First-principles data

the intermediate in the aqueous cleavage of the Sc-N bond of Sc(OH)2(H2O)-NHSc(OH)2(H2O) (a cluster model of ScN) by HF, 3 further explicit waters, etchant at 1 mol/L, a path on which the metal first binds the new group; at this point: with the bond whole and a new group other than water on the metal
functional: ωB97M-V/SMD//B3LYP-D4
Sc-N Wiberg bond order (bond to the leaving group): 0.48
partial charge on the central Sc from IAO population analysis: 1.40 e
q_IAO(leaving N): -1.01 e
WBI of the newly formed Sc–F bond: 0.65

Rh (space group Fm-3m), step along [010] on the (100) surface, unreconstructed, one layer high, from the vicinal (301) surface with terraces 5.7 Å wide
functional: r²SCAN+rVV10 on rescaled PBEsol geometries
remark: this method missed its lab check
E_step per period along the step: 456 meV
step line energy: 120.1 meV/Å

one N atom on free-standing pristine hexagonal bilayer SiO2
functional: HSE06-D3(BJ) on r²SCAN+rVV10 geometries
remark: barely checked against measurements; a lower state that displaces an atom of the sheet isn't counted
atomic binding energy at the strongest binding site (free-atom reference, exothermic positive): 0.11 eV
energy relative to ½ N2 (at its deepest site): 4.76 eV

AlMe2Cl adsorbed on α-quartz SiO2(10-10) with 7.6 vicinal silanols per nm², coverage 0.76 per nm², intact
functional: RPBE-D3//r²SCAN+rVV10
remark: the same calculation in r2SCAN+rVV10 missed its lab check
adsorption energy relative to ½ [AlMe2Cl]2: -0.54 eV